[r2SCAN] TiN(001)/a-ZrO₂/TiN(001) stack with 5.2 additional O atoms per nm², interface no. 1 (remark: one small model of the interface; the same calculation in HSE06 failed its lab check): electron barrier from the Fermi level to the oxide's CBM = 1.78 eV
[HSE06] a stack of monoclinic HfO2(001) between Ti3AlC(001) electrodes, interface 2 (remark: one small model of the interface; run without spin; this method failed its lab check): electron barrier from the Fermi level to the oxide's CBM = 0.86 eV